First-principles data

Q: What does SevenNet-0 (machine-learned potential) give for HgCdSSe (R3m, #160)?
A: The ΔHf is -0.40 eV per atom.